A sheet of SrGe2As2 was studied in DFT (r2SCAN), where its lattice parameter a equals 3.950 Å and its thickness excluding van der Waals radii equals 6.742 Å.